AgAuIn4 in Pmma by DFT-r2SCAN -> DOS within ~0.4 eV of EF 0.320 states/eV per atom
Cu3SbTe4 in Pmm2, Amm2 order by v2-sregTM -> DOS within ~0.4 eV of EF 0.467 states/eV per atom
Al12Cr in Im-3 by vdW-DF3-opt2 -> DOS within ~0.4 eV of EF 0.409 states/eV per atom
NbNi2Al8 in Immm, +1.5% biaxial strain in the (100) plane by r²SCAN+rVV10 (remark: doubtful: the average over energy may be far from the value at the Fermi level itself, and can even change the other way) -> DOS within ~0.4 eV of EF 0.293 states/eV per atom
Ni2SeTeY7 in Imm2, ε_[001] = -1%, uniaxial by DFT-HSE06 (remark: doubtful: the average over energy may be far from the value at the Fermi level itself, and can even change the other way) -> DOS within ~0.4 eV of EF 0.642 states/eV per atom
NbWS2Se2 in Pm by TASK -> DOS within ~0.4 eV of EF 0.319 states/eV per atom
ZrRuFeSn in P4/nmm by BLYP -> DOS within ~0.4 eV of EF 0.356 states/eV per atom
Ba4PdPtSr6 in Pmmm by DFT-r2SCAN -> DOS within ~0.4 eV of EF 0.942 states/eV per atom
Cd3N2 in C2/m by DFT (LDA) -> DOS within ~0.4 eV of EF 0.092 states/eV per atom
Al4CuIr3 in I4/mmm, I4/mmm ordered phase, 50% dissimilar pairs by DFT-HSE06 -> DOS within ~0.4 eV of EF 0.198 states/eV per atom
Ni4Pd5 in Immm, ferromagnetic configuration by DFT-r2SCAN -> DOS within ~0.4 eV of EF 0.917 states/eV per atom, spin polarization near EF -68.04 %, maximum local spin moment 1.010 μB
Cr3NiP4 in P-1 by DFT-r2SCAN (remark: not the ground state) -> DOS within ~0.4 eV of EF 0.454 states/eV per atom, spin polarization near EF -9.87 %, maximum local spin moment 2.154 μB
C6Si3Ti2V in P3m1, ε_[11-20] = +2%, uniaxial by OFR2 -> DOS within ~0.4 eV of EF 0.296 states/eV per atom, ΔE vs. the undeformed cell 3.911 meV atom⁻¹, σ (uniaxial, tension positive) 5.676 GPa
Al2GaLa2Sn in P-6m2, P-6m2 ordered phase, 25% dissimilar pairs by DFT-PBEsol -> DOS within ~0.4 eV of EF 0.525 states/eV per atom
ordered Ba1.5Sr0.5Ti2O5 in I4/mmm by rMS-RPBEl -> DOS within ~0.4 eV of EF 0.307 states/eV per atom, spin polarization near EF 15.76 %, maximum local spin moment 0.264 μB
Ru3Ta8Zn in P4/mmm by r²SCAN-L -> DOS within ~0.4 eV of EF 0.753 states/eV per atom
CoMoTi3V3 in Fmmm by SG4 -> DOS within ~0.4 eV of EF 1.255 states/eV per atom
ordered Pt2CuIn0.5Ga0.5 in P4/mmm, fixed Pt4Ag2InGa cell by BEEF-vdW -> DOS within ~0.4 eV of EF 0.351 states/eV per atom
F6MgV in I4/mmm by DFT (LDA) -> DOS within ~0.4 eV of EF 0.505 states/eV per atom, spin polarization near EF 99.26 %, maximum local spin moment 0.910 μB
W18O49 in P2/m, +1.5% biaxial strain in the (001) plane by MS-PBEl -> DOS within ~0.4 eV of EF 0.189 states/eV per atom
S6Se2TaW3 in P3m1 by rVV10 -> DOS within ~0.4 eV of EF 0.194 states/eV per atom, modulus of rigidity (Hill average) 33.56 GPa, modulus of elasticity (Hill average) 84.13 GPa, elastic stiffness c11 200.0 GPa, elastic stiffness c12 53.71 GPa, elastic stiffness c13 12.24 GPa
AuMg2Ni8Zn in P-4m2 by DFT-PBEsol -> DOS within ~0.4 eV of EF 0.969 states/eV per atom
C4H6Te4 in P21/c by r²SCAN+D3(BJ) -> DOS within ~0.4 eV of EF 0.113 states/eV per atom
CaCu4As2 in P42/mnm by DFT-HSE06 -> DOS within ~0.4 eV of EF 0.120 states/eV per atom
TiNbMn4 in P-3m1 by DFT-PBEsol -> DOS within ~0.4 eV of EF 1.390 states/eV per atom
SnTe2 in Pa-3, biaxially strained by -3% in the (111) plane by r²SCAN+SOC (remark: doubtful) -> DOS within ~0.4 eV of EF 0.436 states/eV per atom
ordered Zn0.5Hg0.5AsP in C2, C2 ordered phase, 50% dissimilar pairs by SCAN+rVV10 -> DOS within ~0.4 eV of EF 0.069 states/eV per atom
Co3Ru2Si10 in R-3m, at a pressure of 2.5 GPa by vdW-DF-C09 -> DOS within ~0.4 eV of EF 0.385 states/eV per atom
Cr6Ga6Mn in Immm by WC -> DOS within ~0.4 eV of EF 0.728 states/eV per atom, spin polarization near EF 12.36 %, maximum local spin moment 3.562 μB
GePtSiTi2 in I4/m by DFT-r2SCAN -> DOS within ~0.4 eV of EF 0.607 states/eV per atom
FeNi9Zn2 in P4/mmm by DFT-PBEsol -> DOS within ~0.4 eV of EF 1.061 states/eV per atom, spin polarization near EF -33.44 %, maximum local spin moment 2.638 μB
NbWZr2S8 in P3m1 by MS2 -> DOS within ~0.4 eV of EF 0.346 states/eV per atom